Computed values

olivine LiFePO4
functional: r²SCAN+U
shear modulus: 51 GPa
Young's modulus of elasticity: 131 GPa

tetragonal Ca4GdSe5 (I4/m, #87), temperature: 300
functional: Boltzmann equation in r²SCAN
remark: without scattering by electrons or spins; metallic, and in good metals electrons carry most of the heat; the lattice part leaves out scattering by electrons, so may be too high
average lattice thermal conductivity at 300 K from the Boltzmann transport equation with r2SCAN: 9.79 W/(m·K)
lattice thermal conductivity along the least conductive direction at 300 K (BTE, r2SCAN): 8.69 W/(m·K)
ratio of maximum to minimum directional lattice thermal conductivity at 300 K from the Boltzmann transport equation with the r2SCAN functional: 1.38